r²SCAN+rVV10 predicts that P63mc BeO(11-20) on Fm-3m HfN(100) (remark: an idealized interface; this method failed its lab check) has an inverse interface capacitance 1/C_i (ions relaxed) of 0.5 m²/F and a ΔEOT in the static (relaxed-ion) limit of 0.2 Å.
r²SCAN+rVV10 gives the tetragonal AgInTe2(001)/tetragonal InGaSb2(001) [zincblende (100)] interface, fit 4 (remark: not checked against measurements) a hole barrier from AgInTe2 into InGaSb2 of -0.17 eV and an electron barrier from InGaSb2 into AgInTe2 of 0.37 eV.
r²SCAN+rVV10 gives the cubic BaSnO3(110)/cubic HfO2(110) interface an ideal work of separation of 1.93 J m-2, a closest atomic contact across the interface of 1.99 Å and an interface dipole of 0.44 eV.
r²SCAN+rVV10 with HSE06 band edges predicts that the rhombohedral BaSiF6(11-20)/cubic NaH(100) interface has a hole barrier from BaSiF6 into NaH of -5.01 eV and an electron barrier from NaH into BaSiF6 of 0.41 eV.
r²SCAN+rVV10 predicts that the trigonal Mg(OH)2(0001)/cubic Rh(111) interface (remark: an idealized interface; this method failed its lab check) has an inverse interface capacitance (electronic response only) of 0.0 m²/F and an added EOT (electronic response only) of 0.0 Å.
r²SCAN+rVV10 predicts that the hexagonal ZrTe(10-10)/orthorhombic PbZrO3(001) interface (remark: this method failed a lab check: work of separation) has an ideal work of separation of 0.37 J m-2.
r²SCAN with hybrid band edges predicts that amorphous Hf1O1.71N0.19 on 4H-SiC (remark: a learned potential made the glass) has a valence band discontinuity (barrier for holes from 4H-SiC into Hf1O1.71N0.19) of 1.491 eV.
r²SCAN+rVV10 with HSE06 band edges gives F-43m ZnSe(110) on Ia-3 La2O3(110) a hole barrier from ZnSe into La2O3 of 1.70 eV and an electron barrier from La2O3 into ZnSe of -0.87 eV.
r²SCAN+rVV10 predicts that I41/amd CaCrO4(101) on F-43m AlAs(110) has an ideal work of separation of 0.92 J m-2, a closest atomic contact across the interface of 1.80 Å and an interface dipole of 0.78 eV.
r²SCAN+rVV10 predicts that the rhombohedral LaCuO3(01-12)/tetragonal ZrS(001) interface has an ideal work of separation of 1.73 J m-2, a closest atomic contact across the interface of 1.85 Å and a Φ(LaCuO3) − Φ(ZrS) of 0.21 eV.
r²SCAN+rVV10 gives V(110) bonded to Sr-terminated SrHfO3(101) (remark: this method failed a lab check: a work of adhesion's change between two substrates) an ideal work of separation of 1.49 J m-2, a W_adh (upper limit 2 × metal surface energy) of 1.49 J m-2 and a wetting angle θ of 119 degrees.
r²SCAN gives a HfRh contact on AlN(0001) an interfacial energy per unit area (γ_int) of 1.71 J m-2.
HSE06 + spin-orbit coupling gives the InP/In0.5625Al0.4375As0.5P0.5 interface, pseudomorphic on InP(001) an electron barrier from InP into In0.5625Al0.4375As0.5P0.5 of 0.356 eV, a hole barrier from InP into In0.5625Al0.4375As0.5P0.5 of -0.065 eV, a calculated band gap of InP of 1.384 eV and a calculated band gap of In0.5625Al0.4375As0.5P0.5 of 1.675 eV.
r²SCAN+rVV10 with HSE06 band edges predicts that Fm-3m LaP(100) on Fddd SrN6(001) has a hole barrier from LaP into SrN6 of 3.29 eV and an electron barrier from SrN6 into LaP of -1.55 eV.
r²SCAN+rVV10 with HSE06 band edges gives the orthorhombic SrHfO3(001)/orthorhombic Sb2Se3(100) interface a hole barrier from SrHfO3 into Sb2Se3 of -1.80 eV and an electron barrier from Sb2Se3 into SrHfO3 of 2.60 eV.
r²SCAN with HSE06 band edges gives MgIn on AlGaN2(000-1) (remark: this method failed its lab check) an electron Schottky barrier of 1.42 eV and a hole Schottky barrier of 2.76 eV.
r²SCAN+rVV10 with HSE06 band edges predicts that I-4 Cu2ZnSnS4(100) on P-31m BaSb2O6(10-12) has a hole barrier from Cu2ZnSnS4 into BaSb2O6 of 3.22 eV and an electron barrier from BaSb2O6 into Cu2ZnSnS4 of -0.31 eV.
r²SCAN+rVV10 predicts that La(111) bonded to CaO(110) (remark: this method failed a lab check: a work of adhesion's change between two substrates) has an ideal work of separation of 1.64 J m-2, a W_adh (upper limit 2 × metal surface energy) of 1.64 J m-2 and a wetting angle θ of 22 degrees.
r²SCAN+rVV10 with HSE06 band edges gives the tetragonal Ca4Sb2O(001)/monoclinic TaON(11-1) interface a hole barrier from Ca4Sb2O into TaON of 3.24 eV and an electron barrier from TaON into Ca4Sb2O of 1.52 eV.
r²SCAN+rVV10 with HSE06 band edges predicts that the Pb(111)/1L-WSi2N4 junction (remark: this method failed a lab check: a barrier's change between two contacts, against spectra) has an electron Schottky barrier of 0.648 eV and a hole Schottky barrier of 2.046 eV.
r²SCAN+rVV10 gives the cubic NiAl(110)/tetragonal CuGaTe2(110) interface a closest atomic contact across the interface of 2.29 Å and an interface dipole of 0.50 eV.
r²SCAN predicts that crystalline Mo3Zr on amorphous Al2O3 with 7 O/nm² between them (remark: a learned potential made the glass; this method failed its lab check) has an effective work function of 4.361 eV.
a dielectric-dependent hybrid + spin-orbit coupling predicts that CaSnO3/Ba0.5Pb0.5TiO3 on GdScO3(001) has a hole barrier from CaSnO3 into Ba0.5Pb0.5TiO3 of -1.711 eV, a calculated band gap of CaSnO3 of 4.954 eV and a calculated band gap of Ba0.5Pb0.5TiO3 of 2.549 eV.
r²SCAN gives CrP2 on β-Ga2O3(010) an interfacial energy per unit area (γ_int) of 1.84 J m-2.